Cs$_2$HBr$_3$Cl$_2$ (space group R-3m) by r²SCAN -> volume 33.2 Å³ per atom
nickel diantimonide (space group Pnnm) by r²SCAN -> energy of formation -0.19 eV per atom [measured: formation enthalpy -74.1 kJ/mol, or -0.256 eV/atom (ε)]
erbium orthoniobate (space group I4$_1$/amd) by r²SCAN (remark: 4f moments left out) -> net moment 0.00 μB per atom
Mg$_2$InB$_3$ (space group P-3m1) by r²SCAN -> energy of formation -0.14 eV per atom
beta-zirconium nitride bromide by r2SCAN+D4 (remark: or more) -> electron mass in the heaviest direction 50 mₑ
Li$_2$TiS$_3$ (space group C2/m) by r2SCAN+rVV10 -> energy of formation -1.57 eV per atom
Y$_2$PtAu (space group Fm-3m) by GGA-PBE -> energy of formation -1.03 eV per atom
LuRh$_2$Sn (space group Fm-3m) by r²SCAN -> net moment 0.18 μB per atom
Rh$_3$TlSn$_2$ (space group P6/mmm) by linear response in PBEsol -> electron-phonon coupling λ 0.26
DySCl (space group Pmmn) by r2SCAN+D4 -> lowest optical vibration at Γ 64 cm⁻¹, highest vibration at Γ, with the longitudinal shift 353 cm⁻¹, least principal static permittivity 5.29
BaTi2P2O (space group P4/mmm) by r2SCAN, for the best-conducting or the mean polarisation (remark: above a zero of ε1 at 0.58 eV that is too damped to count) -> energy of the lowest plasmon for the best-conducting or the mean polarisation 11.43 eV
KLiSn$_4$Te$_5$ (space group I-4) by GGA-PBE -> density 5.30 g/cm³, energy above competing phases 45 meV/atom, cohesive energy 2.94 eV/atom
palladium dibromide (space group Pnnm) by HSE06+D3 -> net moment 0.00 μB per atom
Sr2CaPd3P3 (space group P-62m) by r²SCAN -> energy of formation -1.11 eV per atom
PtSbS (space group Pmn2$_1$) by r²SCAN -> width of the hyperbolic range of photon energy 0.00 eV, chroma C* 6, lightness L* 68, redness a* -2, yellowness b* -6, least plasma energy over polarisations 3.52 eV
CsRb$_2$BiO$_4$ (space group Pmn2$_1$) by r2SCAN+rVV10 -> energy of formation -1.42 eV per atom